Simulation summary

When the (100) surface of Pt2Si [I4/mmm] (6.0 Å film) is calculated with WC, the average DOS within approximately ±0.2 eV of the Fermi level is 0.314 states/eV per atom.

When the (010) surface of Pt3NiSi4 [P2_1/m, #11] (5.3 Å film) is calculated with r2SCAN, the average DOS within approximately ±0.2 eV of the Fermi level is 0.423 states/eV per atom.

We ran EAM (force field) on Pt3Al [I4/mcm] (remark: doubtful) and found that its volume is 15.0 Å3/atom.

We ran PBE on the (010) surface of CoNiF4 [Cmmm, #65] (6.7 Å film) and found that its WF is 6.10 eV.

When the (100) surface of K2HgO2 [I4/mmm, #139] (7.8 Å film) is calculated with PBEsol, the electron affinity χ is 1.46 eV.

When the v_Ge^{0} defect (site 6 of 6) in SnSiGe2 [P3m1, #156] (36-atom cell) is calculated with PBE (remark: doubtful), the net magnetic moment of the simulation cell (spin only) is 0.218 Bohr magnetons and the largest local magnetic moment (spin contribution) is 0.022 Bohr magnetons.

We ran PBEsol on the (110) surface of B2 LiPd (10.4 Å film) and found that its WF is 3.99 eV.

We ran LDA on the (010) surface of Al2InGaTe3Se [Immm, #71] (8.8 Å film) and found that its computed energy band gap is 0.00 eV.

We ran PBEsol on Zn4S3Se [P3m1, #156] and found that its volume is 20.0 Å3/atom.

When C substituting for B (site 3 of 4) in WMoB4 [R3m] (25% C) is calculated with LDA, the a-axis length is 2.848 Å, the c-axis lattice parameter is 22.59 Å, the ⟨d⟩ from the doped site to its 3 NNs is 1.664 Å and the ΔV/V (per-atom volumes) is -1.161 %.

When the O_F defect in H4PF [P6_3mc, #186] (1 in 6) is calculated with LDA, the computed widest band gap in the vicinity of the Fermi level is 5.242 eV and the computed highest occupied to lowest unoccupied eigenvalue gap is 1.232 eV.

When AlGaS3 [R3c, #161] is calculated with PET-OMAD-S (machine-learned potential), the formation enthalpy is -0.83 eV atom⁻¹.